{"formula": "aluminum technetium oxide (AlTc₃O₁₂)", "sg": "R3c, No. 161", "xc": "r2SCAN meta-GGA", "electron effective mass in the ab plane [m0]": 7.7, "electron effective mass m_e* along the c direction [m0]": 13}
{"formula": "wurtzite-stannite Li₂CdGeS₄", "xc": "r2SCAN meta-GGA", "a-axis electron effective mass [m0]": 0.22, "b-axis electron effective mass [m0]": 0.38, "electron effective mass m_e* along the c direction [m0]": 0.39}
{"formula": "Rb2RuCl5F", "sg": "I4mm", "xc": "r2SCAN+rVV10", "electron effective mass in the ab plane [m0]": 38}
{"formula": "strontium silver uranium sulfide (Sr₂Ag₂US₆)", "sg": "C2/m, No. 12", "xc": "r2SCAN+rVV10", "electron effective mass m_e* along the c direction [m0]": 15}
{"formula": "C₁₄H₁₄Br₂N₄Pb", "sg": "P2/c, No. 13", "xc": "r2SCAN+rVV10", "b-axis electron effective mass [m0]": 8.9}
{"formula": "Cs3Sr(AsO4)2", "sg": "C2/m", "xc": "r2SCAN meta-GGA", "conduction-band effective mass at 2° from [101] [m0]": 1.9, "b-axis electron effective mass [m0]": 26, "conduction-band effective mass at 19° from [10−1] [m0]": 29}
{"formula": "WSb₂O₆", "sg": "Aea2, No. 41", "xc": "r2SCAN meta-GGA", "electron effective mass m_e* along the c direction [m0]": 0.77, "a-axis electron effective mass [m0]": 2.5}
{"formula": "Cs₃Ge₂BO₇", "sg": "C2/c, No. 15", "xc": "r2SCAN meta-GGA", "electron effective mass at 6° from the c axis [m0]": 0.41, "b-axis electron effective mass [m0]": 0.45, "effective mass of electrons at an angle of 6° to the normal of the (100) plane [m0]": 0.46}
{"formula": "Mg₂Al₂Se₄S", "sg": "P-3m1, No. 164", "xc": "r2SCAN+rVV10", "electron effective mass in the ab plane [m0]": 0.26, "electron effective mass m_e* along the c direction [m0]": 0.69}
{"formula": "bismuth americium vanadium oxide (BiAmV₂O₈)", "sg": "I-4m2, No. 119", "xc": "r2SCAN meta-GGA", "electron effective mass m_e* along the c direction [m0]": 25}
{"formula": "barium magnesium sulfide (BaMgS₂)", "sg": "P4/nmm, No. 129", "xc": "r2SCAN+rVV10", "electron effective mass in the ab plane [m0]": 0.40, "electron effective mass m_e* along the c direction [m0]": 0.68}
{"formula": "Ba2Sn", "sg": "Pnma", "xc": "r2SCAN meta-GGA", "b-axis electron effective mass [m0]": 0.16, "a-axis electron effective mass [m0]": 0.43, "electron effective mass m_e* along the c direction [m0]": 0.67}